Computed values

compound, space group, theory, formation enthalpy [eV/atom]
CuNb2Sb3, P-4m2, LAK, -0.14